First-principles data

When a neutral interstitial H atom in tetragonal Nb$_2$IrRh [#123] (32-atom cell) is calculated with r2SCAN, the greatest distance moved by any host atom is 0.064 Å.